Computed values

Task: estimate the PBEsol+DMFT at 600 K result for Mn2Se3 (space group R-3c) (double counting: following, kelvin: 600).
Answer: magnetic-ion contribution to the states at the poorer edge of that gap 0.0 %

Q: What does PBEsol+DMFT at 600 K give for spinel CdCr2S4 (space group Fd-3m)?
A: The magnetic-ion contribution to the states at the poorer edge of that gap is 58 %.

Task: estimate the PBEsol+DMFT at 600 K result for Ba2MnBi2 (space group Ibam) (double counting: following, kelvin: 600).
Answer: magnetic-ion contribution to the states at the poorer edge of that gap 2 %

Q: What does PBEsol+DMFT at 600 K give for Mn3S4 (space group P-1, No. 2)?
A: The magnetic-ion contribution to the states at the poorer edge of that gap is 23 %.

Q: What does PBEsol+DMFT at 600 K give for V2Br5Cl (space group Fdd2, No. 43) (double counting: following, kelvin: 600)?
A: The magnetic-ion contribution to the states at the poorer edge of that gap is 81 %.

Task: estimate the PBEsol+DMFT at 600 K result for Li3Ni4O8 (space group R-3) (double counting: following, kelvin: 600).
Answer: magnetic-ion contribution to the states at the poorer edge of that gap 0.0 %

Q: What does PBEsol+DMFT at 600 K give for FeLi2O3 (space group C2/m, No. 12) (double counting: following, kelvin: 600)?
A: The magnetic-ion contribution to the states at the poorer edge of that gap is 43 %.

Task: estimate the PBEsol+DMFT at 600 K result for iron(III) oxychloride (space group Pmmn, No. 59) (double counting: following, kelvin: 600).
Answer: magnetic-ion contribution to the states at the poorer edge of that gap 37 %

Task: estimate the PBEsol+DMFT at 600 K result for CrSrTeO6 (space group C2, No. 5) (double counting: following, kelvin: 600).
Answer: magnetic-ion contribution to the states at the poorer edge of that gap 0.0 %

Q: What does PBEsol+DMFT at 600 K give for barium chromate(V) (space group C2, No. 5) (double counting: following, kelvin: 600)?
A: The magnetic-ion contribution to the states at the poorer edge of that gap is 0.0 %.

Task: estimate the PBEsol+DMFT at 600 K result for VInCl3 (space group P63/mmc, No. 194) (double counting: following, kelvin: 600).
Answer: magnetic-ion contribution to the states at the poorer edge of that gap 61 %

Task: estimate the PBEsol+DMFT at 600 K result for LiLa4NiO8 (space group Cmmm) (double counting: following, kelvin: 600).
Answer: magnetic-ion contribution to the states at the poorer edge of that gap 45 %

Task: estimate the PBEsol+DMFT at 600 K result for LiLa4CoO8 (space group Cmmm).
Answer: magnetic-ion contribution to the states at the poorer edge of that gap 72 %

Q: What does PBEsol+DMFT at 600 K give for TiNi4GeO8 (space group F-43m, No. 216)?
A: The magnetic-ion contribution to the states at the poorer edge of that gap is 18 %.

Task: estimate the PBEsol+DMFT at 600 K result for titanium(III) oxide chloride (space group Pmmn, No. 59) (double counting: following, kelvin: 600).
Answer: magnetic-ion contribution to the states at the poorer edge of that gap 92 %

Task: estimate the PBEsol+DMFT at 600 K result for Ti2Pr2O3Se2 (space group I4/mmm, No. 139) (double counting: following, kelvin: 600) (remark: 4f levels left out).
Answer: magnetic-ion contribution to the states at the poorer edge of that gap 0.0 %

Task: estimate the PBEsol+DMFT at 600 K result for RuFeSr2O6 (space group P-1, No. 2) (double counting: following, kelvin: 600).
Answer: magnetic-ion contribution to the states at the poorer edge of that gap 17 %

Q: What does PBEsol+DMFT at 600 K give for CrMg2O4 (space group Fd-3m, No. 227) (double counting: following, kelvin: 600)?
A: The magnetic-ion contribution to the states at the poorer edge of that gap is 70 %.

Task: estimate the PBEsol+DMFT at 600 K result for vanadium(III) iodide (space group P-1, No. 2) (double counting: following, kelvin: 600).
Answer: magnetic-ion contribution to the states at the poorer edge of that gap 0.0 %

Q: What does PBEsol+DMFT at 600 K give for RhCr2O4 (space group Fd-3m, No. 227) (double counting: following, kelvin: 600)?
A: The magnetic-ion contribution to the states at the poorer edge of that gap is 37 %.

Task: estimate the PBEsol+DMFT at 600 K result for CdI2-type cobalt(IV) oxide (double counting: following, kelvin: 600).
Answer: magnetic-ion contribution to the states at the poorer edge of that gap 0.0 %

Q: What does PBEsol+DMFT at 600 K give for TiFe3Ba4O12 (space group Im-3, No. 204) (double counting: following, kelvin: 600)?
A: The magnetic-ion contribution to the states at the poorer edge of that gap is 48 %.

Q: What does PBEsol+DMFT at 600 K give for Cs2VI2Cl3 (space group Cmmm) (double counting: following, kelvin: 600)?
A: The magnetic-ion contribution to the states at the poorer edge of that gap is 79 %.

Q: What does PBEsol+DMFT at 600 K give for CrGeSbO6 (space group P42nm)?
A: The magnetic-ion contribution to the states at the poorer edge of that gap is 46 %.

Task: estimate the PBEsol+DMFT at 600 K result for AlMnLa2O6 (space group P21/c, No. 14) (double counting: following, kelvin: 600).
Answer: magnetic-ion contribution to the states at the poorer edge of that gap 65 %

Task: estimate the PBEsol+DMFT at 600 K result for R-manganese(IV) oxide (double counting: following, kelvin: 600).
Answer: magnetic-ion contribution to the states at the poorer edge of that gap 58 %

Task: estimate the PBEsol+DMFT at 600 K result for CoMoI5 (space group C2/m) (double counting: following, kelvin: 600).
Answer: magnetic-ion contribution to the states at the poorer edge of that gap 0.0 %

Task: estimate the PBEsol+DMFT at 600 K result for CrThS3 (space group Pnma) (double counting: following, kelvin: 600).
Answer: magnetic-ion contribution to the states at the poorer edge of that gap 52 %

Task: estimate the PBEsol+DMFT at 600 K result for NiKO2 (space group C2/m, No. 12) (double counting: following, kelvin: 600).
Answer: magnetic-ion contribution to the states at the poorer edge of that gap 52 %

Q: What does PBEsol+DMFT at 600 K give for NbMnI6 (space group P-31m, No. 162) (double counting: following, kelvin: 600)?
A: The magnetic-ion contribution to the states at the poorer edge of that gap is 0.0 %.

Q: What does PBEsol+DMFT at 600 K give for calcium ferrate(IV) (space group R-3c, No. 167) (double counting: following, kelvin: 600)?
A: The magnetic-ion contribution to the states at the poorer edge of that gap is 0.0 %.

Q: What does PBEsol+DMFT at 600 K give for chromium dichloride (space group Pnnm, No. 58) (double counting: following, kelvin: 600)?
A: The magnetic-ion contribution to the states at the poorer edge of that gap is 77 %.